DFT results

Ga on As's site near the interface of Al2O3 on In0.5Ga0.5As(110), 0.7 Å into the In0.5Ga0.5As from interface 1, the upper (110) face of In0.5Ga0.5As against Al2O3, at a site bonded to 1 Al + 2 Ga + 1 In; hybrid DFT (HSE06) (remark: one site in one model; one charge is only metastable; includes a wider rearrangement of the stack; this method missed its lab check); ε(+2/+1) − E_VBM, In₀.₅Ga₀.₅As -0.06 eV; (+2/+1) charge transition level below the CBM of In₀.₅Ga₀.₅As 0.58 eV; E(+2/+1) − EV, with EV of amorphous Al₂O₃ 4.04 eV; CTL (+2/+1) depth below the a-Al₂O₃ CBM 1.39 eV